First-principles data

Q: What does r2SCAN give for Cu<sub>6</sub>SbAsSe<sub>8</sub> [Amm2, orthorhombic]?
A: The mean bond length at the Sb site for 4-fold coordination is 2.637 Å.

Q: What does HSE06 give for In<sub>2</sub>Al<sub>2</sub>PSbAs<sub>2</sub> [Cmm2, orthorhombic]?
A: The mean bond length at the Sb site for 4-fold coordination is 2.680 Å.

Task: estimate the HSE06 result for Ga<sub>6</sub>PSb<sub>5</sub> [C2, monoclinic].
Answer: mean bond length at the Sb site for 4-fold coordination 2.649 Å

Task: estimate the r2SCAN result for Be<sub>4</sub>Si<sub>4</sub>SbNAs<sub>6</sub> [P1, triclinic].
Answer: mean bond length at the Sb site for 4-fold coordination 2.412 Å

Task: estimate the PBEsol result for ZnGeSbAs [I212121].
Answer: mean bond length at the Sb site for 4-fold coordination 2.608 Å

Q: What does r2SCAN give for In<sub>8</sub>N<sub>2</sub>As<sub>4</sub>BiSb [Cm, monoclinic]?
A: The mean bond length at the Sb site for 4-fold coordination is 2.804 Å and the mean bond length at the Bi site for 4-fold coordination is 2.864 Å.